| compound | system | theory | remark | +1/0 trap level above the valence band edge of amorphous InGaZnO4 [eV] |
|---|---|---|---|---|
| hydrogen interstitial close to the amorphous SiO2/amorphous InGaZnO4 interface | 1.0 Å into the amorphous InGaZnO4 from interface 1, bonded to 1 O at charge +1, bonded to 2 Ga at charge -1 | HISS | one site in one model; one charge is only metastable; the same calculation in HSE06 missed its lab check | 6.57 |
| an O vacancy with 2 N in place of 2 O beside it near the interface of amorphous Al2O3 on amorphous InGaZnO4 | 2.4 Å into the amorphous InGaZnO4 from interface 1 | DFT-HSE06 | one site in one model; a metastable level; a nearby site is lower; a lower state of another sort isn't counted; the defect moves or rebonds away from this site; includes a wider rearrangement of the stack; this method missed its lab check | 1.05 |